solid C9H27Ge3P (SMILES [CH3][Ge]([CH3])([CH3])[P]([Ge]([CH3])([CH3])[CH3])[Ge]([CH3])([CH3])[CH3]), molecular crystal, SG P21/c, 4 f.u./primitive cell, hypothetical packing modeled on the Si analog by rev-vdW-DF2 -> mean Ge-P bond length 2.333 Å, mean Ge-C bond length 1.970 Å, min. intermol. H-H dist. 2.26 Å, nearest P–H distance between neighboring molecules 3.00 Å, nearest C–H distance between neighboring molecules 2.92 Å